Simulation summary

crystal; space group; case; method; remark; result
(100) Sc5GeSe5 surface; #12; 11.4 Å thick; r2SCAN+SOC; -; density of states within about 0.2 eV of the Fermi level 0.349 states/eV per atom
VSe2 (vanadium diselenide); #187; nanosheet, 4 ML; r2SCAN+D3(BJ); -; largest spin moment on one atom 1.109 μB
Sn3Cu7Pd2; #44; -; HSE06; -; computed band gap 0.00 eV
Cu2Pd3Sb; #10; -; PBEsol; -; "lattice constant a 3.971 Å; lattice constant b 3.756 Å; lattice constant c 6.163 Å; density 10.84 g/cm³; mean distance to the nearest neighbour 2.648 Å; mean distance from Cu to its 12 nearest neighbours 2.725 Å"
TiHf6C5N2; #8; neutral Hf vacancy (VHf) (site 1 of 6), 42-atom supercell; r2SCAN; doubtful: the average over energy may be far from the value at the Fermi level itself, and can even change the other way; density of states within about 0.4 eV of the Fermi level 0.122 states/eV per atom
TaSi4C5; #156; Bi replacing Ta (BiTa), 1 of 4 replaced; r2SCAN-L; -; density of states within about 0.4 eV of the Fermi level 0.174 states/eV per atom
TaNb4Fe; C2/m; -; PBEsol; -; bulk modulus 199 GPa
Ti2Ta4Nb; P-1; (010) surface, 18.3 Å film; vdW-DF3-opt2; doubtful: it includes the strain energy of another functional's geometry; surface energy 2.59 J/m²
ordered Cs0.25Rb0.75Se3; #1; -; HSE06; -; energy of mixing from CsSe3 and RbSe3 in the P-1 structure 1.823 meV/atom
(100) MgK2GeS4 surface; #5; 3.5 Å thick; r2SCAN; -; surface energy 0.36 J/m²
Sc6CN2; C2/m; (100) surface, 20.6 Å film; r2SCAN; -; work function 2.67 eV
SnMo3S6Se2; #156; -; r2SCAN+rVV10; -; "lattice constant a 3.311 Å; lattice constant c 24.97 Å"
Ta2HfV2C5; #160; Si replacing C (Si_C) (next to 3 Hf and 3 Ta), 1 of 20 replaced; r2SCAN; -; density of states within about 0.4 eV of the Fermi level 0.343 states/eV per atom
Sn4AuAg9; #2; two solute atoms near each other; r2SCAN+SOC; -; density of states within about 0.4 eV of the Fermi level 0.297 states/eV per atom
In2Cs2As2S; -; (110)-oriented slab, film thickness ~12 Å, plane indexed on the ordered lattice; PBEsol; -; ionization potential 3.44 eV
In6N3PAs2; #157; -; SevenNet-l3i5 (machine-learned potential); -; bulk modulus 72 GPa